Simulation summary

- Sr$_3$SnTe$_4$ (space group #160): r2SCAN+rVV10 shear modulus 19 GPa, Young's modulus 48 GPa
- Ni$_6$IrSb (space group #225): r2SCAN shear modulus 90 GPa, Young's modulus 237 GPa